Q: What does r²SCAN+rVV10 with HSE06 band edges give for a N(Se) center in Sc2GeSe4 in Fd-3m?
A: The trap level Et − Ev (0/-) is 0.01 eV and the trap depth Ec − Et (0/-) is 1.23 eV.